Calculated properties

When an extra Na in BPSG doped at 3 B and 2 P per 14 Si (E_F at midgap) is calculated with DD-PBE0 on r2SCAN geometries (remark: not checked against measurements; the glass is a bond-switching model), the most stable charge state is 1 e.
We ran transition-state theory on HSE06-D3(BJ)//r2SCAN+rVV10 on (ethylcyclopentadienyl)(pyrrolyl)ruthenium adsorbed on amorphous Al2O3 with 7.2 OH per nm² (1.11 nm² cell, gas at 10 Pa) (remark: not checked against measurements; one patch of a glass that a learned potential made; the slab has a lower form) and found that its log10 of the equilibrium fractional coverage by the intact molecule, ignoring reactions (250 °C) is 0.0.
When V(Ti)-mediated Ag(Ti) diffusion in C54 titanium disilicide (path: the lowest for long-range travel along one line) is calculated with DFT-r2SCAN (remark: a rival form or path lies close; not checked against measurements), the lowest principal value of the saddle's elastic dipole less the ground state's orientation average (positive if it expands the crystal) is -0.1 eV, the middle principal value of the saddle's elastic dipole less the ground state's orientation average (positive if it expands the crystal) is 6.3 eV and the highest principal value of the saddle's elastic dipole less the ground state's orientation average (positive if it expands the crystal) is 18.3 eV.
When the reaction CH2NC* → CH2* + CN* on Al/Ir-terminated IrAl(110) is calculated with rev-vdW-DF2 (remark: not checked against measurements), the reaction energy (each species adsorbed separately) is 0.10 eV.
We ran RPBE//rev-vdW-DF2 on Ti(CH₃)I₃(ads) → TiI₃(ads) + CH₃(ads) on Al₃Ti(110) with Al termination and found that its activation barrier from the adsorbed reactant is 0.30 eV.
We ran r2SCAN+rVV10//rev-vdW-DF2 on CH₂NH₂* on Co(0001) (remark: the same calculation in rev-vdW-DF2 missed its lab check) and found that its formation energy (against CH4(g), NH3(g) and H2(g)) is 0.68 eV.
When Li at an interstitial site in diamond cubic silicon (space group Fd3̄m, #227) (most stable configuration of each charge state) is calculated with DD-r2SCAN, the relaxation volume (charge +1, Fermi level at the valence band top) is 6.3 Å³, the relaxation volume (charge +1, Fermi level at the conduction band bottom) is 3.6 Å³, the slope of the formation energy with tensile biaxial strain in the (001) plane (charge +1, Fermi level at the valence band top) is -49 meV/% and the slope of the formation energy with tensile strain under uniaxial stress along [110] (charge +1, Fermi level at the valence band top) is -23 meV/%.
When the reaction CH2CNH* → CH2CN* + H* on Si-terminated CoSi2(111) is calculated with harmonic transition-state theory on r2SCAN+rVV10//rev-vdW-DF2 (remark: the same calculation in rev-vdW-DF2 missed its lab check on barriers), the log10 of the forward rate constant in s⁻¹ (200 °C) is -3.4, the log10 of the forward rate constant in s⁻¹ (300 °C) is -0.5, the log10 of the forward rate constant in s⁻¹ (400 °C) is 1.5, the log10 of the backward rate constant in s⁻¹ (300 °C, per site at unit coverages) is 2.4 and the log10 of the reaction probability per collision from the gas (300 °C) is 0.0.